the reaction Ru(C6H6)(tmm)* → Ru(tmm)* + C6H6* on Ru(0001), tmm: trimethylenemethane by harmonic transition-state theory on RPBE//rev-vdW-DF2 (remark: the path may rise further; only an estimate, as no saddle converged; the reactant is unbound in this method, so this means little) -> log10 of the forward rate constant in s⁻¹ (200 °C) 0.0, log10 of the forward rate constant in s⁻¹ (300 °C) 2.0, log10 of the forward rate constant in s⁻¹ (400 °C) 3.5
reaction Mo(EtCp)* + O* → Mo(cyclo[C(CH2CH2)CHCHCHCH])* + OH* on Mo(110) by harmonic transition-state theory on r2SCAN+rVV10//rev-vdW-DF2 (remark: the same calculation in rev-vdW-DF2 missed its lab check on barriers) -> log10 of the forward rate constant in s⁻¹ (200 °C, per site at unit coverages) -7.1, log10 of the forward rate constant in s⁻¹ (300 °C, per site at unit coverages) -3.7, log10 of the forward rate constant in s⁻¹ (400 °C, per site at unit coverages) -1.3, log10 of the backward rate constant in s⁻¹ (300 °C, per site at unit coverages) 1.8